DFT results

ordered Hf0.5Zr0.5C [P63/mmc, no. 194] / r2SCAN meta-GGA / mean atomic volume: 12.8 Å³/atom
SrCaTi2O6 [P4/mmm], 2 + 2 superlattice / DD-r2SCANH / theoretical energy band gap: 3.59 eV